With HSE06 hybrid DFT, we obtain for monoclinic Al2 Ga1 In1 Sb4 [Cm] a calculated band-gap energy of 1.04 eV. Measurements on AgGaSe2 (I-42d) find a formation enthalpy of -239.4 kJ/mol (298 K, EMF). Calculations on chalcopyrite AgGaSe2 [I-42d] with optB88-vdW (remark: doubtful: it includes the strain energy of another functional's geometry) yield a ΔEf of -0.42 eV per atom. With r2SCAN meta-GGA, we obtain for RuAgZnSn [F-43m] (on the lattice of RuRhZnSn) (remark: doubtful: differences from other cells or methods may come from unequal k-meshes, smearings or other settings; without LO-TO splitting) a highest phonon wavenumber at q = 0 (without LO–TO splitting) of 205 cm⁻¹. With HSE06 hybrid DFT, we obtain for InScGaAl2N5 [Cm] a mean nearest-neighbour (NN) distance of gallium for a coordination number of 4 of 1.973 Å and a mean nearest-neighbour (NN) distance of scandium for a coordination number of 4 of 2.078 Å. With PBEsol+DMFT, we obtain for monoclinic Nb1 Pd8 V3 [C2/m] a calculated band-gap energy of 0.00 eV. Calculations on cubic Li1 Rh1 Sn1 Zr1 [F-43m] (-1.5% biaxial strain in the (001) plane) with r2SCAN meta-GGA yield a ρ_calc of 8.056 g/cc, a mean nearest-neighbour (NN) spacing of 2.777 Å, a minimum distance from Sn to its nearest neighbors of 2.777 Å, a maximum first-shell Sn–neighbour separation r_max of 2.777 Å and a lattice strain perpendicular to the (001) planes of 1.640 %. Calculations on LiSn2Cl5 [P1] with HSE06 hybrid DFT yield a ΔEf of -1.23 eV per atom. With HSE06 hybrid DFT, we obtain for monoclinic O12 Si1 Sn5 [Cm] (remark: doubtful: it includes the strain energy of another functional's geometry) an E_mix (ref. SiO2 and SnO2, both Ibam) of 56.00 meV per atom. With r2SCAN+D3(BJ), we obtain for rhombohedral Al1 In3 N5 Sc1 [R3m] a ΔEf of -0.70 eV per atom. With rev-vdW-DF2, we obtain for orthorhombic Cd1 Cu1 [Pnma] (on the lattice of PdCd) a density of states N(E) averaged over approximately EF ± 0.2 eV of 0.317 states/eV per atom. Calculations on MnSi4 [I4/mmm] with v2-sregTM yield a magnetization M of 0.20 μB/atom. Calculations on monoclinic ordered MgBr0.5I1.5 [Pm] (-3% uniaxial strain along [010]) with r2SCAN+D3(BJ) yield a calculated direct gap Eg,dir of 4.188 eV. Calculations on tetragonal Mg1 N1 Sc1 V2 [P4/mmm] with GGA-PBEsol (remark: without LO-TO splitting) yield a highest phonon wavenumber at q = 0 (without LO–TO splitting) of 639 cm⁻¹. Calculations on AgCu2AsSe4 [Pmn21] with DFT-LDA (remark: doubtful: it includes the strain energy of another functional's geometry) yield a ΔEf of -0.08 eV per atom. With r2SCAN meta-GGA, we obtain for tetragonal In2 Sb1 Te1 [P4/mmm] (remark: without LO-TO splitting) a highest phonon wavenumber at q = 0 (without LO–TO splitting) of 134 cm⁻¹. With GGA-PBEsol, we obtain for LiClF6 [R-3] (remark: doubtful) a direction-averaged hole mass mh (harmonic mean) of 2.415 m0.